According to r2SCAN meta-GGA, trigonal NbPt2Sn2 intermetallic (P3m1, trigonal) has an energy of formation of -0.4 eV/atom.